Crystal & Space group & Method & Result \\
\hline
La4RhSi3 & Pmm2 & DFT (r2SCAN) & electrons per atom (filled shells, La 5d) 2.2; band centre from the Fermi level (filled shells, La 5d) -1.93 eV; electrons per atom (filled shells, La 4f) 0.2; band centre from the Fermi level (filled shells, La 4f) -1.59 eV; electrons per atom (filled shells, Rh 4d) 8.3; band centre from the Fermi level (filled shells, Rh 4d) -2.59 eV \\
TaVMoO6 & P-31c & r2SCAN+U & electrons per atom (filled shells, Ta 5d) 2.3; band centre from the Fermi level (filled shells, Ta 5d) -5.64 eV; electrons per atom (filled shells, V 3d) 3.1; band centre from the Fermi level (filled shells, V 3d) -2.61 eV; electrons per atom (filled shells, Mo 4d) 3.7; band centre from the Fermi level (filled shells, Mo 4d) -4.07 eV \\